DFT results

formula & functional & remark & reaction threshold energy from thermochemistry at 0 K [eV] \\
\hline
gas-phase dissociative ionization e⁻ + AlH2(vinyl) → AlH(vinyl) + H⁺ + 2 e⁻ & CCSD(T)//ωB97X-D3(BJ) & not checked against measurements & 17.24 \\
gas-phase dissociative ionization e⁻ + TiMeF3 → TiMeF2⁺ + F + 2 e⁻ & B2GP-PLYP-D3(BJ)//ωB97X-D3(BJ) & not checked against measurements & 14.39 \\
gas-phase dissociative electron attachment e⁻ + Mo(O)EtCl → Mo(O)Et + Cl⁻ & ωB97M-V//ωB97X-D3(BJ) & not checked against measurements; a ground state's spin is unsure & 1.11 \\
gas-phase dissociative ionization e⁻ + GaCpMe2 → GaMe2 + Cp⁺ + 2 e⁻ & r²SCAN-D4//ωB97X-D3(BJ) & not checked against measurements & 11.02 \\
the gas-phase dissociative ionization e⁻ + GeS2 → GeS + S⁺ + 2 e⁻ & ωB97M-V//ωB97X-D3(BJ) & not checked against measurements & 13.02 \\
gas-phase ion-pair formation e⁻ + Se(OH)(OEt) → Se(OEt)⁺ + OH⁻ + e⁻ & CCSD(T)//ωB97X-D3(BJ) & not checked against measurements & 9.70 \\
gas-phase electron-impact dissociative ionization HfCl$_{3}$(NiPr$_{2}$) + e⁻ → Cl⁺ + HfCl$_{2}$(NiPr$_{2}$) + 2e⁻ & r²SCAN-D4//ωB97X-D3(BJ) & not checked against measurements & 18.41 \\
the gas-phase ion-pair formation e⁻ + Mo(NtBu)2(NMe2) → Mo(NtBu)(NMe2)⁻ + NtBu⁺ (rearranged) + e⁻ & B2GP-PLYP-D3(BJ)//ωB97X-D3(BJ) & not checked against measurements; spin-contaminated & 10.53 \\